At the r²SCAN+rVV10 level, TiBr<sub>4</sub> on θ = 0.25 ML O (hcp hollows, 2×2) on Ru(0001) (adsorbed without dissociation, 0.99/nm²) (remark: not checked against measurements; partly dissociated, with a bond stretched by over 18%; at best metastable, as a reacted form is lower in r2SCAN+rVV10; a bond of the surface opens) shows an adsorption energy, negative when adsorption is favourable of -3.43 eV.

According to rev-vdW-DF2, HF adsorbed on Mo(321) with an F precoverage of 7.2 nm⁻² (periodic surface cell of 1.11 square nanometres) (remark: this method missed its lab check on clean surfaces; an adsorbed state may be short-lived) has a surface binding energy of the adsorbate, E<sub>b</sub> (negative if bound) of -0.40 eV and a shift in adsorption energy vs. the clean surface (positive if weaker) of 0.15 eV.